{"formula": "gallium nitride", "case": "Ca_Ga–Sc_Ga pair, charge 0, spin 1/2, about C1 symmetry, nucleus: Ga with 4 N at 1.92 to 1.96 Å, 1.96 Å from the atom with the most spin, the higher in isotropic coupling's size of 2 such", "xc": "PBEsol on HSE06 geometries", "⁶⁹Ga quadrupole coupling constant [MHz]": 14.1, "N↑ − N↓ in the atom's Voronoi cell [electrons]": -0.002}